Computed values

a shorted capacitor of wurtzite Al0.75Y0.25N (0001) between N-ended TaN(111) electrodes, 8 cation planes thick, ordered alloy with zigzag chains of the rarer cation, rock-salt TaN strained to fit the film, abrupt single-domain model; r2SCAN+rVV10 (remark: this method missed its lab check; the electrode is strained by up to 7.8%; an electrode reconstructed; includes any change in the interface's bonding); electron barrier change ΔΦ_n upon polarization switching (away from the electrode minus toward it) -0.31 eV; thick-film-scaled ΔΦ_B for electrons (P away from electrode − P toward electrode) -0.30 eV; screening length λ_eff -0.012 Å
a shorted capacitor of polar (Pca21) Hf0.5Zr0.5O2 (111) between Ru(0001) electrodes, 6 cation planes thick, ordered alloy, hcp Ru strained to fit the film, abrupt single-domain model, polarization counted from cubic fluorite, with 1/4 O added for each outermost cation at its top interface, at the bottom electrode; LDA on r2SCAN+rVV10 geometries (remark: the same calculation in r2SCAN+rVV10 missed its lab check; includes any change in the interface's bonding); electron barrier change ΔΦ_n upon polarization switching (away from the electrode minus toward it) -0.20 eV